Calculated properties

Q: What does r²SCAN give for monoclinic RbYbP$_{4}$O$_{12}$ (P2$_{1}$/c, monoclinic)?
A: The site-resolved magnetic moment (Yb) is 0.97 μ_B.

Q: What does r²SCAN+U give for tetragonal Rb$_{2}$CaFeF$_{6}$ (rubidium calcium iron fluoride) (I4/mmm, tetragonal)?
A: The site-resolved magnetic moment (Fe) is 3.46 μ_B.

Q: What does r²SCAN give for tetragonal Na$_{4}$OsO$_{5}$ (sodium osmium oxide) (I4, tetragonal)?
A: The site-resolved magnetic moment (Os) is 0.80 μ_B.

Task: estimate the r²SCAN result for cubic intermetallic TiNb$_{3}$ (Fm-3m, cubic).
Answer: site-resolved magnetic moment (Ti) 0.69 μ_B

Task: estimate the r²SCAN result for orthorhombic Ti$_{3}$CrB$_{4}$ (titanium chromium boride) (Pmmm, orthorhombic).
Answer: site-resolved magnetic moment (Cr) 1.69 μ_B

Task: estimate the r²SCAN result for hexagonal NbMn$_{3}$B$_{2}$ (niobium manganese boride) (P6/mmm, hexagonal).
Answer: site-resolved magnetic moment (Nb) -0.33 μ_B, site-resolved magnetic moment (Mn) 1.94 μ_B and site-resolved magnetic moment (B) -0.13 μ_B

Task: estimate the r²SCAN result for Li3IrF7 (Cm).
Answer: site-resolved magnetic moment (Ir) 0.51 μ_B

Q: What does r²SCAN+rVV10 give for trigonal YbCd(OH)$_{2}$Cl$_{2}$ (P3m1, trigonal)?
A: The site-resolved magnetic moment (Yb) is 0.18 μ_B.

Q: What does r²SCAN+U give for tetragonal CuNiPuO$_{6}$ (copper nickel plutonium oxide) (P4$_{2}$nm, tetragonal)?
A: The site-resolved magnetic moment (Cu) is -0.93 μ_B, the site-resolved magnetic moment (Ni) is 1.49 μ_B and the site-resolved magnetic moment (Pu) is 1.48 μ_B.

Q: What does r²SCAN give for Sc2Co2Ge (Immm)?
A: The site-resolved magnetic moment (Sc) is -0.30 μ_B, the site-resolved magnetic moment (Co) is 1.14 μ_B and the site-resolved magnetic moment (Ge) is 0.03 μ_B.

Q: What does r²SCAN+U give for monoclinic Ca$_{3}$CeTi$_{4}$O$_{12}$ (calcium cerium titanium oxide) (Pm, monoclinic)?
A: The site-resolved magnetic moment (Ce) is 0.89 μ_B.

Q: What does r²SCAN give for rhombohedral intermetallic SrSc$_{2}$Mg$_{9}$ (R-3m, rhombohedral)?
A: The site-resolved magnetic moment (Sc) is 0.24 μ_B.